DFT results

1. Nb15Co (Cmmm), -1.6% [010] uniaxial strain: GFN1-xTB (tight binding) energy relative to the unstrained cell 1.414 meV/atom, uniaxial stress, positive in tension -1.729 GPa
2. ScPtAuCu (Pmmm), +2.25% biaxial strain in the (001) plane: PBEsol+SOC density of states within about 0.2 eV of the Fermi level 0.630 states/eV per atom, mean Fermi velocity 3.581 10⁵ m/s
3. CeBiTe (P4/nmm): PET-OMat-S (machine-learned potential) (remark: without LO-TO splitting) highest zone-center phonon 118 cm⁻¹
4. CBr2OS (P21/c): SevenNet-l3i5+D3(BJ) (machine-learned potential) (remark: doubtful: it relaxed to a cell whose proportions differ from the given one's by over 8%) shear modulus (Hill average) 3.12 GPa, Young's modulus (Hill average) 7.59 GPa, Poisson's ratio (Hill average) 0.217
5. Ag2YGaGeO6 (C2): DFT (PBEsol) onset of strong absorption (10 per μm) 3.660 eV, reflectance at 589 nm 15.25 %, refractive index at 589 nm 2.282, extinction coefficient at 589 nm 0.008, refractive index at 193 nm 1.841, extinction coefficient at 193 nm 1.048
6. EuCo4P3 (P4/mmm): PBEsol+SOC density of states within about 0.2 eV of the Fermi level 0.659 states/eV per atom, largest spin moment on one atom 6.428 μB, largest orbital moment on one atom, in size 0.336 μB
7. WMoSSe3 (Pm): r2SCAN+D3(BJ) (remark: doubtful) electron effective mass 0.65 electron masses
8. MgZnS2 (P-4m2), under biaxial strain of +1.5% in the (001) plane, other dimensions fixed: GW (G0W0 from HSE06) computed smallest direct gap 4.468 eV